crystal	system	functional	remark	result
vacancy-compensated Sc-doped Hf$_{0.5}$Zr$_{0.5}$O$_2$ (monoclinic, P21/c) with 6.25% Sc on cation sites and 1.56% vacancies on O sites	lattice-matched to the polar phase's (111) plane under 0% biaxial strain, own minimum-energy orientation, cation disorder from a single Hf$_{15}$Zr$_{15}$Sc$_2$O$_{63}$ SQS	LDA	not checked against measurements; the monoclinic phase is strongly distorted	min(a$_{pc}$, b$_{pc}$, c$_{pc}$) 5.028 Å; intermediate edge length of the pseudocubic cell 5.129 Å; longest pseudocubic lattice parameter 5.312 Å
aqueous-phase redox equilibrium [SnCl(OH)$_4$(H$_2$O)]⁻ + 2 e⁻ + 2 H⁺ ⇌ [SnCl(OH)$_2$]⁻ + 3 H$_2$O	-	r2SCAN-D4/SMD//B3LYP-D4 with 12 explicit outer waters	the method's mean absolute error on like measurements is 0.30 V	standard-state reduction potential referenced to SHE 0.04 V